{"compound": "BiRhSe", "space_group": "P2_13", "experiment": "density = 10.47 g/cm³ (pyrite type, 298 K, ordered, X-ray density)", "method": "r²SCAN+rVV10", "ρ_calc [g/cm³]": 10.32, "formation energy with respect to competing phases [meV per atom]": -110, "energy of cohesion [eV/atom]": 4.19}
{"compound": "Ti5CoSb2", "space_group": "I4/mcm", "method": "r2SCAN", "ρ_calc [g/cm³]": 6.50, "formation energy with respect to competing phases [meV per atom]": 40, "energy of cohesion [eV/atom]": 4.63, "electronic density of states at the Fermi level N(E_F) [per eV per atom]": 0.94}
{"compound": "LuInO3", "space_group": "Ibca", "method": "HSE06", "computed E_g^dir [eV]": 3.60}
{"compound": "Sr2YNbO6", "space_group": "P2_1/c", "method": "r2SCAN", "remark": "without LO-TO splitting", "maximum zone-center phonon frequency (no LO-TO splitting) [cm-1]": 780}
{"compound": "CaLaCu4", "space_group": "Immm", "method": "phonons alone in r²SCAN, at 300 K", "electronic mean free path ℓ at T = 300 K [nm]": 5.7, "ρ_ph(300 K) from r2SCAN with any SOC correction [uOhm cm]": 26.54}
{"compound": "Ti3Sn7O20", "space_group": "Cmmm", "method": "Boltzmann equation in r²SCAN", "relative coherence contribution to the lattice thermal conductivity at 300 K (BTE, r2SCAN) [%]": 5.15, "ratio of largest to smallest principal lattice thermal conductivity at 300 K from the phonon Boltzmann equation at the r²SCAN level": 1.28, "smallest principal value of the lattice thermal conductivity tensor at 300 K from the Boltzmann transport equation with r²SCAN [W m-1 K-1]": 14.57, "mean fractional phonon linewidth at T = 300 K from r²SCAN Boltzmann transport calculations [%]": 1.45, "directionally averaged lattice contribution to the thermal conductivity at 300 K (DFT, r2SCAN) [W m-1 K-1]": 16.2}
{"compound": "Ag2TiTe3", "space_group": "C2/m", "method": "r2SCAN", "aa component of the lattice thermal conductivity tensor at 300 K (BTE with r2SCAN force constants) [W m-1 K-1]": 0.79, "lattice thermal conductivity along the b axis at 300 K (BTE, r2SCAN) [W m-1 K-1]": 0.94, "r2SCAN BTE lattice thermal conductivity along c at 300 K [W m-1 K-1]": 0.71, "phonon mean free path at which the normalized cumulative κ_L reaches 0.5 (BTE with r2SCAN, T = 300 K) [nm]": 38.3, "isotopically pure average lattice thermal conductivity at 300 K (r2SCAN, BTE) [W m-1 K-1]": 0.82, "τ_4ph⁻¹/τ_tot⁻¹ for heat-carrying modes (r2SCAN-BTE, T = 300 K) [%]": 17.4}
{"compound": "NbMn2", "space_group": "P6_3/mmc", "system": "u: 5.7, j: 1.1, double counting: fixed, bands: r2scan, kelvin: 600, wavelength: 5000", "method": "r²SCAN+DMFT at 600 K with U = 5.7 eV, J = 1.1 eV and a fixed double counting", "E_g from paramagnetic DMFT optics [eV]": 0.0, "5000 nm optical reflectivity within DMFT [%]": 83, "optical absorption coefficient α at λ = 5000 nm (DMFT) [per μm]": 26.5, "DMFT optical conductivity integrated up to 0.5 eV, normalized to the band-structure value [%]": 76, "fraction of incident solar energy absorbed by the flat metal surface in DMFT [%]": 35.8, "visible light transmittance of a 10 nm metal film (DMFT) [%]": 17}
{"compound": "Ba6CeO8", "space_group": "Fm-3m", "method": "HSE06", "aa component of the lattice thermal conductivity tensor at 300 K (phonon Boltzmann equation, DFT-HSE06) [W m-1 K-1]": 1.60, "b-axis lattice thermal conductivity at 300 K (HSE06, phonon BTE) [W m-1 K-1]": 1.60, "phonon thermal conductivity along c at 300 K from Boltzmann transport calculations with the HSE06 hybrid functional [W m-1 K-1]": 1.60, "κ-weighted median phonon MFP (HSE06, BTE, 300 K) [nm]": 5.1, "κ_L,avg (300 K, isotopically pure, BTE, HSE06) [W m-1 K-1]": 1.60, "fraction of the scattering of heat-carrying phonons arising from four-phonon (4ph) processes in an HSE06 Boltzmann transport calculation at 300 K [%]": 16.3}
{"compound": "Bi3AsTe3S3(100) surface", "space_group": "Cm", "method": "r²SCAN+rVV10", "E_surf [J m-2]": 0.1}
{"compound": "KCu5V3O13", "space_group": "P-1", "method": "r²SCAN+U", "E_form [eV/atom]": -1.7}
{"compound": "LiBeBO3", "space_group": "P2_1/c", "method": "PBE0", "computed E_gap [eV]": 9.0}
{"compound": "SrC4O4(100) surface", "space_group": "I4/mcm", "method": "r²SCAN+rVV10", "E_surf [J m-2]": 0.5}
{"compound": "Zn2GeSe4", "space_group": "I-42m", "method": "DD-r²SCANH with spin-orbit coupling", "difference between the lowest direct and fundamental band gaps (E_dir − E_g) in DD-r2SCANH [eV]": 0.00}
{"compound": "ScInN2", "space_group": "P-4m2", "method": "r2SCAN", "shear modulus [GPa]": 48, "Young modulus [GPa]": 129}
{"compound": "BiSb3Te6", "space_group": "R3m", "method": "HSE06+D3", "net magnetic moment μ [Bohr magnetons per atom]": 0.0}
{"compound": "MgZn3Te4", "space_group": "P-43m", "method": "r²SCAN+rVV10", "ρ_calc [g/cm³]": 5.16, "formation energy with respect to competing phases [meV per atom]": 17, "energy of cohesion [eV/atom]": 2.75}
{"compound": "kesterite Ag2FeSnS4", "method": "Slack's formula on r²SCAN's elastic constants", "lattice thermal conductivity at 300 K from the Slack model [W m-1 K-1]": 0.8}
{"compound": "cubic Laves phase ScAl2", "method": "r2SCAN", "shear modulus [GPa]": 80, "Young modulus [GPa]": 187}
{"compound": "MgZn2As2", "space_group": "P-3m1", "method": "optB86b-vdW", "net magnetic moment μ [Bohr magnetons per atom]": 0.0}
{"compound": "ScHf", "space_group": "Pmma", "method": "r2SCAN", "300 K resistivity of 8-nm-wide square nanowires calculated with the r²SCAN functional [uOhm cm]": 77.3}
{"compound": "LT-ZrMo2O8", "method": "HSE06", "computed E_g^dir [eV]": 4.78}
{"compound": "Cs2TeO3", "space_group": "P321", "method": "r²SCAN+rVV10", "E_form [eV/atom]": -1.7}
{"compound": "Zr2CdN", "space_group": "P6_3/mmc", "method": "r2SCAN", "ρ_ph(300 K) along the best-conducting direction (r2SCAN, SOC-corrected where applicable) [uOhm cm]": 20.69}
{"compound": "TcCo2In4", "space_group": "P4/mmm", "method": "r²SCAN+DMFT at 600 K with a fixed double counting", "remark": "with mostly assumed scattering", "paramagnetic DMFT electronic thermal conductivity at 600 K [W m-1 K-1]": 22.8}
{"compound": "ZrAsS", "space_group": "Immm", "method": "r²SCAN+rVV10", "phonon mean free path at which the normalized cumulative κ_L reaches 0.5 (BTE with r2SCAN, T = 300 K) [nm]": 46.8, "τ_4ph⁻¹/τ_tot⁻¹ for heat-carrying modes (r2SCAN-BTE, T = 300 K) [%]": 5.8}
{"compound": "Ta6O(010) surface", "space_group": "C2/m", "method": "r2SCAN", "vacuum work function [eV]": 3.6}
{"compound": "LuAl3C3", "space_group": "P6_3/mmc", "method": "r²SCAN with the gap of HSE06, with independent particles", "k_film(248 nm)": 1.33, "n (film, λ = 248 nm)": 2.87}
{"compound": "zinc-blende MgSe", "experiment": "MgSe (phase not stated): density = 4.21 g/cm³, cohesive energy = 662 kJ/mol, or 3.43 eV per atom (heats of formation)", "method": "r²SCAN+rVV10", "ρ_calc [g/cm³]": 3.30, "formation energy with respect to competing phases [meV per atom]": 19, "energy of cohesion [eV/atom]": 3.71}
{"compound": "GaAl3O6(001) surface", "space_group": "P-1", "method": "r²SCAN+rVV10", "E_surf [J m-2]": 1.0}
{"compound": "Hf2(PO4)2(SeO4)", "space_group": "Pc", "method": "HSE06", "computed E_g^dir [eV]": 5.60}
{"compound": "βII-Li2FeSiO4(120) surface", "method": "r2SCAN", "E_surf [J m-2]": 0.7}